We ran HSE06 ΔSCF on r2SCAN+rVV10 geometries on a surface Si atom (bonded to 3 Si, and to Si of the adsorbate; 0.3 Å below the adsorbate-free surface's top heavy atom) beside reacted Si2Cl6 (split into Cl5Si2 (on Si) and Cl (on Si)) on bare Si(100) in the p(2×2) buckled-dimer reconstruction (areal coverage of 0.85 per square nanometer) (remark: its lab check passed, but had no case like this; other products may be lower) and found that its Si 2p3/2 XPS peak position on a binding-energy scale zeroed at the adsorbate-free surface's vacuum level and calibrated with one measured line is 104.62 eV and its Si 2p3/2 chemical shift referenced to the substrate's own Si 2p3/2 line is 0.32 eV.

When a surface Si atom (bonded to 4 O, and to N of the adsorbate; 1.4 Å below the adsorbate-free surface's top heavy atom) beside intact adsorbed SiMe3(NHSiMe3) on dried amorphous SiO2, with strained, exposed Si and 1.4 free OH per nm² (coverage 0.69 per nm²) is calculated with r2SCAN ΔSCF on r2SCAN+rVV10 geometries (remark: its lab check passed, but had no case like this; one small patch, and a learned potential made the glass; the surface is metastable, as it has a lower form), the Si 2p3/2 XPS peak position on a binding-energy scale zeroed at the adsorbate-free surface's vacuum level and calibrated with one measured line is 109.08 eV, the Si 2p3/2 chemical shift referenced to the substrate's own Si 2p3/2 line is 0.27 eV, the initial-state contribution to the Si 2p3/2 core-level shift relative to the substrate peak is 0.70 eV and the final-state (screening) contribution to the Si 2p3/2 binding energy shift from the substrate line is -0.43 eV.